Computed values

Within vdW-DF-C09, the Bi(W) defect (site 1 of 2) in trigonal niobium tungsten molybdenum sulfide NbW2MoS8 (space group P3m1) (substituted fraction x = 1/6) (remark: doubtful: it includes the strain energy of another functional's geometry) is found to have a substitution energy of 5.5 eV.

Within GFN1-xTB (tight binding), Pb2SeTe (space group Cm) is found to have a volume per atom of 28 Å³/atom.

Within DFT-PBE, a (010) slab of orthorhombic PdCuSn2 intermetallic (space group Pnnm) (10.6 Å thin film) is found to have a work function φ of 4.3 eV.

Within DFT (r2SCAN), triclinic Al1 In1 O5 P1 (space group P1) is found to have a crystal density of 4.551 g/cc, a mean distance to the closest neighbouring atom of 1.677 angstrom, an a-axis length of 4.924 angstrom, a unit-cell parameter b of 6.465 angstrom, a c lattice constant of 6.858 angstrom and an In–neighbour distance averaged over the 5 closest atoms of 2.367 angstrom.

The Fe(Cu) defect in cubic NbCu2 intermetallic (space group Fd-3m) (substituted fraction x = 1/16) was studied in DFT-PBEsol, where its DOS near EF (about ±0.4 eV) equals 1.189 states/eV per atom, its spin polarization near EF equals -1.46 %, its net μ_spin per cell equals 3.321 μ_B and its largest atomic spin magnetic moment equals 1.008 μ_B.

The (010) surface of TiVSi4 (space group P21/m) (5.3 Å film) was studied in DFT (LDA), where its DOS near EF (about ±0.2 eV) equals 0.591 states/eV per atom.

The As(S) defect (site 1 of 2) in trigonal S1 Sn1 Te1 (space group P3m1) (substituted fraction x = 1/8) was studied in r2SCAN+rVV10 (remark: doubtful: it includes the strain energy of another functional's geometry), where its substitution energy equals 1.4 eV.

Within MACE-MPA-0 (machine-learned potential), Ni2AgTe4 (space group Fd-3m) is found to have a volume per atom of 25 Å³/atom.